Calculated properties

Crystal  Symmetry  Method  Result  experiment
Er2Cu2Pb  P4/mbm  r2SCAN  density 10.70 g/cm³; energy above competing phases 34 meV/atom; states at Fermi level 0.46 per eV per atom  -
Y4AuTe3  Pm-3m  r²SCAN+rVV10  density 6.86 g/cm³; energy above competing phases 110 meV/atom; cohesive energy 4.90 eV/atom; states at Fermi level 0.80 per eV per atom  -
chalcopyrite MgSnP2  -  r2SCAN  density 3.41 g/cm³; energy above competing phases -9 meV/atom; cohesive energy 3.35 eV/atom  -
Gd3YO6  Ia-3  r2SCAN  density 7.02 g/cm³; energy above competing phases 0 meV/atom; cohesive energy 7.08 eV/atom  -
HgAuSeF  Pmma  r2SCAN  density 9.68 g/cm³; energy above competing phases 172 meV/atom; cohesive energy 2.40 eV/atom; states at Fermi level 0.04 per eV per atom  -
ordered Hf0.5Ti0.5O2  P2/c  r²SCAN+U  density 7.23 g/cm³  Hf0.5Ti0.5O2 (Pbcn): density 7.21 g/cm³
Hg4CdAs2I4  P2_1  r²SCAN+rVV10  density 6.94 g/cm³; energy above competing phases -4 meV/atom; cohesive energy 1.80 eV/atom  -
NbPSe  Immm  r2SCAN  density 6.38 g/cm³; energy above competing phases 57 meV/atom; cohesive energy 4.94 eV/atom; states at Fermi level 0.36 per eV per atom  -
ordered Rb0.25Na0.75Ag2  R3m  r2SCAN  density 6.44 g/cm³; energy above competing phases 41 meV/atom; cohesive energy 2.26 eV/atom; states at Fermi level 0.28 per eV per atom  -
LaGaSn  P3m1  r²SCAN+rVV10  density 6.77 g/cm³; energy above competing phases -21 meV/atom; cohesive energy 4.38 eV/atom; states at Fermi level 0.04 per eV per atom  -
CdBeSe2  Pna2_1  r²SCAN+rVV10  density 5.28 g/cm³; energy above competing phases 20 meV/atom; cohesive energy 3.47 eV/atom  -
Nb4Ru  R-3m  r2SCAN  density 9.25 g/cm³; energy above competing phases 3 meV/atom; cohesive energy 6.61 eV/atom; states at Fermi level 0.53 per eV per atom  -
PbFCl-type zirconium oxide sulfide  -  r2SCAN  density 5.60 g/cm³; energy above competing phases 29 meV/atom; cohesive energy 6.60 eV/atom  ZrOS (phase not stated): density 4.87 g/cm³
KCuHfS3  Cmcm  r2SCAN  density 4.90 g/cm³; energy above competing phases -74 meV/atom; cohesive energy 4.81 eV/atom  -
GeSbSe  C2/m  rev-vdW-DF2  density 5.34 g/cm³; energy above competing phases 110 meV/atom; states at Fermi level 0.05 per eV per atom  -
alpha-quartz beryllium difluoride  -  r²SCAN+U  density 2.40 g/cm³; energy above competing phases -2038 meV/atom  BeF2 (amorphous): density 1.986 g/cm³ (298 K)
Li2CaSiO4  I-42m  r2SCAN  density 2.97 g/cm³; energy above competing phases -19 meV/atom; cohesive energy 5.57 eV/atom  -
In2AlBi3  I-4m2  r²SCAN+rVV10  density 6.84 g/cm³; energy above competing phases 16 meV/atom; cohesive energy 2.79 eV/atom; states at Fermi level 0.01 per eV per atom  -
Cd3I2  C2/m  r²SCAN+D4  density 5.78 g/cm³; energy above competing phases 100 meV/atom  -
shirokshinite (K0.5Na0.5MgSi2O5F)  -  r2SCAN  density 2.90 g/cm³; energy above competing phases -30 meV/atom; cohesive energy 5.79 eV/atom  -
SrAlGeH  P3m1  r2SCAN  density 4.02 g/cm³; energy above competing phases -60 meV/atom; cohesive energy 3.51 eV/atom  -
Hf2NbGe2  P4/mbm  r2SCAN  density 11.00 g/cm³; energy above competing phases -5 meV/atom; cohesive energy 6.16 eV/atom; states at Fermi level 0.36 per eV per atom  -
MgHg4Te5  I-4m2  r2SCAN  density 6.94 g/cm³; energy above competing phases 6 meV/atom; cohesive energy 1.85 eV/atom  -
Y2GeP  C2/m  HSE06  density 4.77 g/cm³; energy above competing phases 128 meV/atom  -